Simulation summary

When tetragonal Hf5Ge2Si3O20 (I-4) is calculated with HSE06, the calculated energy gap is 7.00 eV.